Computed values

formula & symmetry & theory & theoretical band gap [eV] \\
\hline
orthorhombic barium gallate & Ama2 & DD-RSH-CAM & 6.75 \\